At the DFT-HSE06 level, trigonal WMo3Ti2C3 (#156) shows an E_form of -0.42 eV/atom.
According to PBEsol+D3(BJ), hexagonal CdCsP (#194) has a ΘD (elastic) of 224.0 K.
According to DFT-HSE06, ZnTaN2 (P4/mmm) (on the lattice of MgTaN2) has a DOS within ~0.2 eV of EF of 0.160 states/eV per atom and an avg. Fermi velocity vF of 9.939 10⁵ m/s.
At the r2SCAN+SOC level, tetragonal SnInZr2 (#123) shows a DOS within ~0.2 eV of EF of 0.483 states/eV per atom and an avg. Fermi velocity vF of 5.583 10⁵ m/s.
At the DFT-r2SCAN level, orthorhombic AlKRbF5 (#47) (+1.5% [010]/[100] shear strain) (remark: without LO-TO splitting) shows a highest optical phonon frequency at Γ of 636 cm^-1.
According to DFT-PBEsol, tetragonal ZnS (#87) has an E_form of -0.70 eV/atom. As measured, ZnS (sphalerite, F-43m) has a formation enthalpy of -206 kJ/mol (298 K).
According to HSEsol, Sc2GeSe (C2/m) has a cell volume per atom of 20.2 Å³ per atom.
According to MACE-MPA-0 (machine-learned potential), AgAlGeSe4 (I-4) has an E_form of -0.48 eV/atom.
According to DFT-r2SCAN, TaRhNi (P63/mmc) has a cell volume per atom of 13.8 Å³ per atom.
According to DFT-PBEsol, InTaSe4 (P2/c) (+2% uniaxial strain along [100]) has a DOS within ~0.4 eV of EF of 0.225 states/eV per atom, an elastic strain energy of 1.265 meV atom⁻¹ and a uniaxial stress σ (positive in tension) of 0.882 GPa.
At the DFT-HSE06 level, monoclinic HgZn2CoMg2 (#12) shows a cell volume per atom of 16.5 Å³ per atom.
At the PET-OMat-S (machine-learned potential) level, rhombohedral MnCd3Se4 (#160) (remark: not the ground state) shows a frequency of the lowest Γ-point optical mode (negative values denote imaginary frequencies) of 27.73 cm^-1.